Calculated properties

Compound, Symmetry, System, Functional, Result
SrW5Ge3, P-3m1, -, r2SCAN meta-GGA, total magnetic moment per atom 0.00 μB/atom
Cu₃H₂Si₄CO₁₄, P1̄, -, r²SCAN+U+rVV10, enthalpy of formation -2.04 eV/atom
VO2(M1), P21/c, -, r²SCAN+U, E(lowest collinear) − E(spin spiral) 0.0 meV per magnetic atom; portion of the energy cost of twisting the magnetic order offset by frustrated couplings 10 %; angle away from parallel or antiparallel alignment for the spiral's nearest rotating spins 0.00 °; turn angle per unit length of the magnetic spiral 0 ° per nm
Fe3 Mn2 O24 Sr4 Y4 Zr3, P2₁/c, -, r2SCAN meta-GGA, average volume per atom 12.2 Å^3/atom
Fe1 Mn3 Sc2, P6₃/mmc, -, DFT (PBEsol), total magnetic moment per atom 0.24 μB/atom
Cd3 Se1 Te2, Imm2, -, r²SCAN+rVV10, calculated density 5.73 g/cc; signed distance to the hull of all other phases (positive above) 8 meV per atom; crystal binding energy relative to isolated atoms 2.53 eV/atom
ZrWTe4, P-6m2, -, r²SCAN+rVV10, theoretical energy gap 0.00 eV
Fe4NiPd3, I4/mmm, "double counting: fixed, bands: r2scan, kelvin: 600", r²SCAN+DMFT at 600 K with a fixed double counting, share of the density of states projected onto magnetic ions at the poorer gap edge in dynamical mean-field theory (0 if there is no gap or a wide band sets it) 0.00 %; mean long-time local moment on iron in dynamical mean-field theory 2.59 μB
Sb4 V3, C2/m, -, "the learned potential PET-OMATPES, at its own relaxed structure and not DFT's", volume V after geometry optimisation with a machine-learned force field 21.11 Å^3/atom; MLIP formation energy (MLIP-relaxed structures) -0.054 eV/atom; energy relative to competing phases from a machine-learning potential at its own optimized geometries 129 meV per atom
Co3 Ni4 Pt1, Pmmm, -, r2SCAN meta-GGA, average volume per atom 11.4 Å^3/atom
Hf1 N4 Ti2, Pnma, -, r2SCAN meta-GGA, average volume per atom 10.2 Å^3/atom
Al1 Ir1 Mn2, Pmmn, -, r2SCAN meta-GGA, largest site-resolved magnetic moment 3.63 μB; magnetization 0.00 T; Fermi-level spin polarization magnitude 0.00 %; energy gain of the FM state over the most stable alternative spin configuration -186 meV per magnetic atom
WSi3, Pm-3n, -, r2SCAN meta-GGA, enthalpy of formation 0.25 eV/atom
Ba1 Ca1 Te6 Tl8, I4/m, -, HSE06 hybrid DFT, theoretical energy gap 0.65 eV
NiAl2O3(O2), C2/c, -, r²SCAN+U, calculated density 4.55 g/cc; signed distance to the hull of all other phases (positive above) 46 meV per atom
Ge4 Nb5, Pnma, -, r2SCAN meta-GGA, total magnetic moment per atom 0.00 μB/atom